First-principles data

We ran HSE06 on the (100) facet of NbZr4N4 in I4/m (3.5 Å thick film) and found that its calculated VBM–CBM gap is 0.00 eV.